Computed values

otherwise H-terminated Si(110), band of the Si-H stretch of SiH bonded to Ge and two Si (one mode per cell) at the reacting site after the step SiH4(g) → SiH3* + H* (at two bonded surface atoms (bare Ge and bare Ge)), 1.3 nm² cell by rev-vdW-DF2 (remark: the product may have lower forms) -> harmonic frequency 2072 1/cm
amorphous SiO2 with a surface OH density of 4.1 nm⁻², band of the O-H stretch of OH bonded to Si (2 modes per cell) at the reacting site before the step O-H* + Hf(NEtMe)4 → O-Hf(NEtMe)3* + HNEtMe, 1.5 nm² cell by DFT (PBEsol) (remark: such values missed their lab check in r2SCAN+rVV10; one small patch, and a learned potential made the glass) -> intensity-weighted mean harmonic frequency 3743 1/cm